{"formula": "calcite-type FeBO3", "case": "gap: own, wavelength: 1150, thickness: 200", "xc": "r2SCAN+U with independent particles and r2SCAN+U's gap, at long wavelengths", "index of refraction n(λ → ∞) at the independent-particle level": 2.16, "independent-particle birefringence Δn in the long-wavelength limit": 0.076, "experiment": "refractive index 2.1 (calcite type, single crystal, at 525 nm)"}
{"formula": "thortveitite (Sc2Si2O7)", "case": "gap: HSE06, wavelength: 589, thickness: 500", "xc": "r2SCAN with independent particles and HSE06's gap, at long wavelengths", "index of refraction n(λ → ∞) at the independent-particle level": 1.757, "independent-particle birefringence Δn in the long-wavelength limit": 0.058, "experiment": "refractive index 1.803 (at 589 nm, greatest principal value)"}
{"formula": "Cd4BeTe5", "sg": "I-4", "case": "gap: HSE06, wavelength: 589, thickness: 30", "xc": "r2SCAN with independent particles and HSE06's gap, at long wavelengths", "index of refraction n(λ → ∞) at the independent-particle level": 2.68, "independent-particle birefringence Δn in the long-wavelength limit": 0.013}
{"formula": "foordite (SnNb2O6)", "case": "gap: HSE06, wavelength: 589, thickness: 500", "xc": "r2SCAN with independent particles and HSE06's gap, at long wavelengths", "index of refraction n(λ → ∞) at the independent-particle level": 2.43, "independent-particle birefringence Δn in the long-wavelength limit": 0.217}
{"formula": "stoiberite (Cu5V2O10)", "case": "gap: HSE06, wavelength: 589, thickness: 30", "xc": "r2SCAN+U with independent particles and HSE06's gap, at long wavelengths", "index of refraction n(λ → ∞) at the independent-particle level": 2.23, "independent-particle birefringence Δn in the long-wavelength limit": 0.125}
{"formula": "CdGa4As4S", "sg": "Cm", "case": "gap: own, wavelength: 589, thickness: 500", "xc": "r2SCAN with independent particles and r2SCANh's gap, at long wavelengths", "index of refraction n(λ → ∞) at the independent-particle level": 3.06, "independent-particle birefringence Δn in the long-wavelength limit": 0.025}
{"formula": "Al5As3Se3", "sg": "Pmm2", "case": "gap: HSE06, wavelength: 589, thickness: 500", "xc": "r2SCAN+rVV10 with independent particles and HSE06's gap, at long wavelengths", "index of refraction n(λ → ∞) at the independent-particle level": 2.582, "independent-particle birefringence Δn in the long-wavelength limit": 0.023}
{"formula": "pyrochlore La2Sn2O7", "case": "gap: HSE06, wavelength: 589, thickness: 500", "xc": "r2SCAN with independent particles and HSE06's gap, at long wavelengths", "index of refraction n(λ → ∞) at the independent-particle level": 1.98, "independent-particle birefringence Δn in the long-wavelength limit": 0.000}
{"formula": "orthorhombic Ba2SiO4", "sg": "Pnma", "case": "gap: HSE06, wavelength: 589, thickness: 500", "xc": "r2SCAN with independent particles and HSE06's gap, at long wavelengths", "index of refraction n(λ → ∞) at the independent-particle level": 1.796, "independent-particle birefringence Δn in the long-wavelength limit": 0.023, "experiment": "refractive index 1.83 (at 589 nm, greatest principal value)"}
{"formula": "Fe7Ti3O15", "sg": "P-1", "case": "gap: own, wavelength: 589, thickness: 50", "xc": "r2SCAN+U with independent particles and r2SCAN+U's gap, at long wavelengths", "index of refraction n(λ → ∞) at the independent-particle level": 2.47, "independent-particle birefringence Δn in the long-wavelength limit": 0.197}
{"formula": "Sr(IO3)2·H2O", "sg": "P2_1/c", "case": "gap: HSE06, wavelength: 589, thickness: 500", "xc": "r2SCAN with independent particles and HSE06's gap, at long wavelengths", "index of refraction n(λ → ∞) at the independent-particle level": 1.81, "independent-particle birefringence Δn in the long-wavelength limit": 0.073}
{"formula": "NdGaO3", "sg": "Pnma", "case": "gap: HSE06, wavelength: 589, thickness: 500", "xc": "r2SCAN with independent particles and HSE06's gap, at long wavelengths", "index of refraction n(λ → ∞) at the independent-particle level": 2.03, "independent-particle birefringence Δn in the long-wavelength limit": 0.033}
{"formula": "AgPbSbS3", "sg": "P2_1/c", "case": "gap: HSE06, wavelength: 589, thickness: 500", "xc": "r2SCAN+rVV10 with independent particles and HSE06's gap, at long wavelengths", "index of refraction n(λ → ∞) at the independent-particle level": 3.106, "independent-particle birefringence Δn in the long-wavelength limit": 0.141}
{"formula": "Rb2CdSnS4", "sg": "I-42m", "case": "gap: own, wavelength: 589, thickness: 500", "xc": "r2SCAN with independent particles and HSEsol's gap, at long wavelengths", "index of refraction n(λ → ∞) at the independent-particle level": 2.15, "independent-particle birefringence Δn in the long-wavelength limit": 0.173}
{"formula": "SrTi2O5", "sg": "Pnma", "case": "gap: own, wavelength: 589, thickness: 500", "xc": "r2SCAN with independent particles and r2SCANh's gap, at long wavelengths", "index of refraction n(λ → ∞) at the independent-particle level": 2.05, "independent-particle birefringence Δn in the long-wavelength limit": 0.091}
{"formula": "La2Fe2S5", "sg": "Cmc21", "case": "gap: own, wavelength: 589, thickness: 500", "xc": "r2SCAN with independent particles and r2SCAN's gap, at long wavelengths", "index of refraction n(λ → ∞) at the independent-particle level": 3.583, "independent-particle birefringence Δn in the long-wavelength limit": 1.191}